At the GGA-PBEsol level, intermetallic V4Fe3Co3Al2 (No. 139) shows an energy of mixing from V2Fe3Al and V2Co3Al in the P4/mmm structure of 4.160 meV/atom, a Poisson's ratio (Hill average) of 0.314, a longitudinal speed of sound in a polycrystal of 6.847 km/s, a transverse speed of sound in a polycrystal of 3.565 km/s and an elastic Debye temperature of 527.1 K. At the AM05 level, V4Fe5CoAl2 (I4/mmm) (remark: doubtful: it includes the strain energy of another functional's geometry) shows an energy of mixing from V2Fe3Al and V2Co3Al in the P4/mmm structure of 1.846 meV/atom.